Q: What does harmonic transition-state theory on rev-vdW-DF2 give for the reaction HBr* + O* → OH* + Br* on Si-terminated tetragonal MoSi2(112) (remark: this method missed its lab check on barriers; the surface itself rearranges)?
A: The base-10 logarithm of the per-site forward rate constant in s⁻¹ at 200 °C and unit coverages is 12.4, the base-10 logarithm of the per-site forward rate constant in s⁻¹ at 300 °C and unit coverages is 12.3, the base-10 logarithm of the per-site forward rate constant in s⁻¹ at 400 °C and unit coverages is 12.2 and the log10(k_rev/s⁻¹) at 300 °C, per site at unit coverages is -1.6.

Q: What does r²SCAN give for the bcc W(110) / C11b MoSi2(110) junction (layers listed bottom to top, 10:4 commensurate supercell, up to 0.6% strain, close-packed directions misaligned by 4° between successive crystals) (remark: an idealized interface)?
A: The interfacial layer separation between the bottom W and the top MoSi2 is 2.31 angstrom, the smallest W–Si spacing between the lower W and the upper MoSi2 is 2.60 angstrom and the smallest W–Mo spacing between the lower W and the upper MoSi2 is 2.73 angstrom.

Q: What does rev-vdW-DF2 give for Mn on Mo's site beside a vacancy of Se in free-standing monolayer 2H-MoSe2 (remark: its spin or shape changed in this method; not checked against measurements)?
A: The E_b for neutral pair from neutral constituents (positive means attraction) is 0.76 eV.

Q: What does r2SCAN+rVV10 give for the etch reaction SnF4(s) + 2 Hacac(g) → SnF2(acac)2(g) + 2 HF(g) of bulk solid SnF4 (space group I4/mmm)?
A: The overall ΔE per removed atom is 1.08 eV.